DFT-r2SCAN predicts that ZrSnTe (space group P4/nmm) has a resistivity temperature coefficient α at 300 K of 0.36 % per K, a resistivity ρ at T = 77 K of 5.3 uOhm cm, a ρ_wire (8 nm, 300 K, best of three axes) of 66 uOhm cm, a current-weighted carrier mean free path ℓ (300 K) of 14 nm, a τ_Drude (300 K) of 32 fs and a Wiedemann–Franz estimate of κe at T = 300 K of 23 W m-1 K-1.
DFT-r2SCAN gives La2PtAuAl6 (space group P4mm) a resistivity temperature coefficient α at 300 K of 0.37 % per K, a resistivity ρ at T = 77 K of 4.1 uOhm cm, a ρ_wire (8 nm, 300 K, best of three axes) of 45 uOhm cm, a current-weighted carrier mean free path ℓ (300 K) of 8.0 nm, a τ_Drude (300 K) of 11 fs and a Wiedemann–Franz estimate of κe at T = 300 K of 28 W m-1 K-1.
DFT-r2SCAN gives As2CaRu2 (space group No. 139) a resistivity temperature coefficient α at 300 K of 0.36 % per K, a resistivity ρ at T = 77 K of 3.8 uOhm cm, a ρ_wire (8 nm, 300 K, best of three axes) of 31 uOhm cm, a current-weighted carrier mean free path ℓ (300 K) of 9.7 nm, a τ_Drude (300 K) of 15 fs and a Wiedemann–Franz estimate of κe at T = 300 K of 33 W m-1 K-1.
DFT-r2SCAN gives BaCuAl6 (space group P4/mmm) a resistivity temperature coefficient α at 300 K of 0.38 % per K, a resistivity ρ at T = 77 K of 2.3 uOhm cm, a ρ_wire (8 nm, 300 K, best of three axes) of 34 uOhm cm, a current-weighted carrier mean free path ℓ (300 K) of 12 nm, a τ_Drude (300 K) of 13 fs and a Wiedemann–Franz estimate of κe at T = 300 K of 42 W m-1 K-1.
PBEsol+SOC gives C11b CuHf2 a resistivity temperature coefficient α at 300 K of 0.35 % per K, a resistivity ρ at T = 77 K of 5.6 uOhm cm, a ρ_wire (8 nm, 300 K, best of three axes) of 43 uOhm cm, a current-weighted carrier mean free path ℓ (300 K) of 7.4 nm, a τ_Drude (300 K) of 14 fs and a Wiedemann–Franz estimate of κe at T = 300 K of 25 W m-1 K-1.
DFT-r2SCAN gives Heusler GaHfNi2 a resistivity temperature coefficient α at 300 K of 0.34 % per K, a resistivity ρ at T = 77 K of 12 uOhm cm, a ρ_wire (8 nm, 300 K, best of three axes) of 67 uOhm cm, a current-weighted carrier mean free path ℓ (300 K) of 2.0 nm, a τ_Drude (300 K) of 4.3 fs and a Wiedemann–Franz estimate of κe at T = 300 K of 12 W m-1 K-1.
DFT-r2SCAN gives NbRhTa4 (space group No. 65) a resistivity temperature coefficient α at 300 K of 0.36 % per K, a resistivity ρ at T = 77 K of 1.9 uOhm cm, a ρ_wire (8 nm, 300 K, best of three axes) of 18 uOhm cm, a current-weighted carrier mean free path ℓ (300 K) of 10 nm, a τ_Drude (300 K) of 15 fs and a Wiedemann–Franz estimate of κe at T = 300 K of 57 W m-1 K-1.
DFT-r2SCAN gives CuIn2 (space group No. 225) a resistivity temperature coefficient α at 300 K of 0.35 % per K, a resistivity ρ at T = 77 K of 0.93 uOhm cm, a ρ_wire (8 nm, 300 K, best of three axes) of 15 uOhm cm, a current-weighted carrier mean free path ℓ (300 K) of 20 nm, a τ_Drude (300 K) of 14 fs and a Wiedemann–Franz estimate of κe at T = 300 K of 150 W m-1 K-1.
DFT-r2SCAN predicts that Rb2Au3 (space group Immm) has a resistivity temperature coefficient α at 300 K of 0.34 % per K, a resistivity ρ at T = 77 K of 4.3 uOhm cm, a ρ_wire (8 nm, 300 K, best of three axes) of 21 uOhm cm, a current-weighted carrier mean free path ℓ (300 K) of 16 nm, a τ_Drude (300 K) of 17 fs and a Wiedemann–Franz estimate of κe at T = 300 K of 40 W m-1 K-1.
DFT-r2SCAN predicts that Zr3Cu4Ge2 (space group P-62m) has a resistivity temperature coefficient α at 300 K of 0.36 % per K, a resistivity ρ at T = 77 K of 12 uOhm cm, a ρ_wire (8 nm, 300 K, best of three axes) of 100 uOhm cm, a current-weighted carrier mean free path ℓ (300 K) of 5.3 nm, a τ_Drude (300 K) of 14 fs and a Wiedemann–Franz estimate of κe at T = 300 K of 9.5 W m-1 K-1.
DFT-r2SCAN predicts that Al9Co3Si (space group No. 194) has a resistivity temperature coefficient α at 300 K of 0.41 % per K, a resistivity ρ at T = 77 K of 1.3 uOhm cm, a ρ_wire (8 nm, 300 K, best of three axes) of 38 uOhm cm, a current-weighted carrier mean free path ℓ (300 K) of 15 nm, a τ_Drude (300 K) of 24 fs and a Wiedemann–Franz estimate of κe at T = 300 K of 46 W m-1 K-1.
DFT-r2SCAN predicts that In3La (space group No. 221) has a resistivity temperature coefficient α at 300 K of 0.34 % per K, a resistivity ρ at T = 77 K of 3.9 uOhm cm, a ρ_wire (8 nm, 300 K, best of three axes) of 34 uOhm cm, a current-weighted carrier mean free path ℓ (300 K) of 7.4 nm, a τ_Drude (300 K) of 7.6 fs and a Wiedemann–Franz estimate of κe at T = 300 K of 40 W m-1 K-1.
PBEsol+SOC gives AsLa5Te4 (space group No. 139) a resistivity temperature coefficient α at 300 K of 0.35 % per K, a resistivity ρ at T = 77 K of 5.3 uOhm cm, a ρ_wire (8 nm, 300 K, best of three axes) of 41 uOhm cm, a current-weighted carrier mean free path ℓ (300 K) of 7.1 nm, a τ_Drude (300 K) of 11 fs and a Wiedemann–Franz estimate of κe at T = 300 K of 28 W m-1 K-1.
DFT-r2SCAN gives Ta6RhIr (space group Pm-3) a resistivity temperature coefficient α at 300 K of 0.36 % per K, a resistivity ρ at T = 77 K of 3.3 uOhm cm, a ρ_wire (8 nm, 300 K, best of three axes) of 41 uOhm cm, a current-weighted carrier mean free path ℓ (300 K) of 9.7 nm, a τ_Drude (300 K) of 17 fs and a Wiedemann–Franz estimate of κe at T = 300 K of 37 W m-1 K-1.
DFT-r2SCAN gives Pd3S8 (space group No. 148) a resistivity temperature coefficient α at 300 K of 0.38 % per K, a resistivity ρ at T = 77 K of 6.0 uOhm cm, a ρ_wire (8 nm, 300 K, best of three axes) of 64 uOhm cm, a current-weighted carrier mean free path ℓ (300 K) of 5.0 nm, a τ_Drude (300 K) of 8.8 fs and a Wiedemann–Franz estimate of κe at T = 300 K of 17 W m-1 K-1.
DFT-r2SCAN predicts that Y2AsS (space group R-3m) has a resistivity temperature coefficient α at 300 K of 0.37 % per K, a resistivity ρ at T = 77 K of 2.5 uOhm cm, a ρ_wire (8 nm, 300 K, best of three axes) of 39 uOhm cm, a current-weighted carrier mean free path ℓ (300 K) of 9.8 nm, a τ_Drude (300 K) of 11 fs and a Wiedemann–Franz estimate of κe at T = 300 K of 42 W m-1 K-1.